a threefold-coordinated C atom (Si_3≡C•) near the interface of SiO2 on polar 4H-SiC faces (1.0 Å into the 4H-SiC from interface 2, the C face, (000-1), of 4H-SiC against SiO2) was studied in DFT (r2SCAN) (remark: one site in one model; the same calculation in HSE06 failed its lab check), where its transition level above valence band of 4H-SiC (0/-1) equals 1.37 eV.